r2SCAN run on Al3InNSb3 (Pmm2, orthorhombic) finished: E_form = -0.1 eV per atom
r2SCAN run on B6Ir21Sn2 (Fm-3m, cubic), at 10 GPa finished: N(E) within ~0.4 eV of EF = 0.605 states/eV per atom